First-principles data

r2SCAN+rVV10 gives the ligand transfer F* + SiCl4 → Cl* + SiFCl3, which hands Cl to a top Zn atom (originally bonded to 5 F) on ZnF2(110) (1.65 nm² cell) a Bader charge of the reacting Zn atom at the transition state of 1.49 e, a Bader charge of the reacting F atom at the transition state of -0.82 e, a Bader charge of the reacting Si atom at the transition state of 3.02 e and a Bader charge of the reacting Cl atom at the transition state of -0.69 e.

r2SCAN+rVV10 predicts that the ligand transfer O* + MoF6 → O-MoF5* + F*, which hands F to a top Zn atom (originally bonded to 3 O) on unmodified (10$\bar{1}$0) surface of B4-type (wurtzite) ZnO (1.34 nm^2 surface supercell) (remark: the saddle may be that of another motion) has a Bader charge of the reacting Zn atom at the transition state of 1.34 e, a Bader charge of the reacting O atom at the transition state of -1.03 e, a Bader charge of the reacting Mo atom at the transition state of 3.08 e and a Bader charge of the reacting F atom at the transition state of -0.76 e.

r2SCAN+rVV10 predicts that the etch step *ZnCl + HCl(g) → *ZnCl-Cl + H (on 1 O) (HCl splitting its H-Cl bond; once the site has reacted with 1 HCl) on clean amorphous InGaZnO$_4$ surface (at a site with one Zn that starts bonded to O at 1.96, O at 1.97, O at 2.05 and Cl at 2.30 Å, 1.16 nm² cell) (remark: one patch of a glass that a learned potential made; the reference surface relaxed to a lower form; charges from the smooth valence density) has a Bader charge of the reacting Zn atom at the transition state of 1.27 e, a Bader charge of the reacting O atom at the transition state of -1.25 e, a Bader charge of the reacting Cl atom at the transition state of -0.55 e and a Bader charge of the reacting H atom at the transition state of 0.47 e.